Simulation summary

Formula, Space group, Case, Functional, Density of states N(E) averaged over approximately E_F ± 0.2 eV [states/eV per atom], Maximum spin magnetic moment on a single atom [μB]
UFe₂P₂, #129, +1.5% biaxial strain in the (001) plane, LDA (VWN), 1.377, 0.000